Simulation summary

crystal	space group	system	method	result
GaMg2N4Sb	I-42m, No. 121	temperature: 300	DFT-r2SCAN	κL along the highest-κ direction at 300 K (r2SCAN, BTE) 78.73 W/m·K; isotopically pure average lattice thermal conductivity at 300 K (r2SCAN, BTE) 79.51 W/m·K; fractional four-phonon contribution to the inverse lifetime of heat-carrying phonons at 300 K from Boltzmann transport theory at the r2SCAN level 2.6 %; mean free path above which phonons carry half of the heat at 300 K (Boltzmann transport, r²SCAN) 239.7 nm; a-axis lattice thermal conductivity at 300 K (r2SCAN, phonon BTE) 78.73 W/m·K; lattice thermal cond. κ_latt ∥ b (T = 300 K, r2SCAN, Boltzmann eq.) 78.73 W/m·K
Cu14GaGe	Amm2, No. 38	-	DFT-r2SCAN	D_calc 9.00 g/cm³; energy relative to competing phases 40 meV/atom; cohesive energy of the solid 3.82 eV per atom; DOS at EF 0.32 per eV per atom